First-principles data

wurtzite boron phosphide, (0001)-plane biaxial strain: +0.5% / PBE (remark: doubtful) / mean electron effective mass: 0.36 electron masses [experimental value: unstrained BP (zincblende, F-43m): electron mass 0.67 m_e (300 K)]
hexagonal TiSiC2 [P6_3mc, hexagonal], (0001) biaxial strain, ε_∥ = +3%, ε_⊥ = 0 / LDA / mean electron effective mass: 0.41 electron masses
monoclinic In2ScYN4 [Cm, monoclinic], [001], [010] shear strain component = +4.5% / GLLB-SC / mean electron effective mass: 0.19 electron masses
cerussite (lead carbonate) / GLLB-SC / mean electron effective mass: 0.73 electron masses
tetragonal Lu2CsCAs [P4mm, tetragonal] / PBE (remark: doubtful) / mean electron effective mass: 0.80 electron masses
KScTi2O6 [I-42m] / PBEsol / mean electron effective mass: 1.26 electron masses
trigonal ZnMg2O3 [P3m1, trigonal] / LDA / mean electron effective mass: 0.32 electron masses
monoclinic Pb2Cd3Se4Te [Cm, monoclinic] / PBE / mean electron effective mass: 0.30 electron masses
Li2NbSbO6 [R-3] / PBE / mean electron effective mass: 0.70 electron masses
melilite-type MgBa2Ge2O7 / LDA / mean electron effective mass: 0.39 electron masses
PbGeO2, isolated sheet / WC / mean electron effective mass: 0.70 electron masses
SnSe (tin selenide), isolated sheet, biaxial in-plane strain ε = -1% / PBEsol / mean electron effective mass: 0.11 electron masses
Mo4S7Se [P3m1], -1.5% biaxial strain in the (0001) plane / PBE+D3(BJ) / mean electron effective mass: 0.58 electron masses
hexagonal GaInY2O6 [P-6m2, hexagonal] / LDA / mean electron effective mass: 0.37 electron masses
orthorhombic Al2YLaO6 [Imm2, orthorhombic], [001], [100] shear strain component = +1.8% / PBEsol / mean electron effective mass: 0.81 electron masses
orthorhombic GeZr2O6 [C222, orthorhombic] / LDA / mean electron effective mass: 0.68 electron masses
rhombohedral Rb2SeCl3I3 [R3m, rhombohedral], pressurized to 2 GPa / PBE+D3(BJ) (remark: doubtful) / mean electron effective mass: 0.31 electron masses
orthorhombic HfZrO4 [Pmmn, orthorhombic], lattice parameters set to ZrTiO4 values / revTPSS / mean electron effective mass: 0.97 electron masses
trigonal SrBa2Si6N2O12 [P3, trigonal] / PBE / mean electron effective mass: 0.48 electron masses
MgO (magnesium oxide) / PW91 / mean electron effective mass: 0.34 electron masses
trigonal In4Te2SeS [P3m1, trigonal] / r2SCAN+D3(BJ) / mean electron effective mass: 0.11 electron masses
In3GaSe3S [P3m1], -1.5% biaxial strain in the (0001) plane / r2SCAN+rVV10 / mean electron effective mass: 0.15 electron masses
orthorhombic NbHf2AlO8 [Cmm2, orthorhombic] / PBEsol (remark: doubtful) / mean electron effective mass: 1.07 electron masses
lonsdaleite (C) [P63/mmc], +1% biaxial strain in the (0001) plane / SCC-DFTB (tight binding) / mean electron effective mass: 0.51 electron masses [experimental value: unstrained C (diamond, Fd-3m): electron mass 0.386 m_e (single crystal, conductivity, time-resolved cyclotron resonance)]